Computed values

Task: estimate the LDA result for a (110)-oriented MoGeSi surface [P4/mmm, #123] (film thickness 9.2 Å).
Answer: mean density of states in a window of roughly ±0.2 eV centred on E_F 0.522 states/eV per atom

Task: estimate the TPSS result for BiSbSi2O7 [C2] (remark: doubtful: the cell and its end members may not have kept one structure).
Answer: energy of mixing ΔE_mix (reference states: Bi₂Si₂O₇ and Sb₂Si₂O₇, both in space group C2/m) -5.091 meV per atom